With HSE06, we obtain for monoclinic (P21/c) HfO2 with N on 3.12% of the anion sites and F on 3.12% of the anion sites (fully relaxed Hf32O60N2F2 supercell) (remark: not checked against measurements) a shortest cell edge in the pseudocubic setting of 5.140 angstrom, an intermediate pseudocubic lattice parameter of 5.175 angstrom and a longest pseudocubic lattice parameter of 5.307 angstrom.